First-principles data

Rh₃Mg₇ in C2/m, #12 by r2SCAN meta-GGA => σ_abs/V for a small spherical nanoparticle in water at λ = 400–700 nm 19 μm²/μm³, σ_abs/V for a small spherical nanoparticle in water at λ = 700–1350 nm 6.5 μm²/μm³
AlZrRu₂ in Fm3̄m, #225 by r2SCAN meta-GGA => σ_abs/V for a small spherical nanoparticle in water at λ = 400–700 nm 11 μm²/μm³, σ_abs/V for a small spherical nanoparticle in water at λ = 700–1350 nm 7.5 μm²/μm³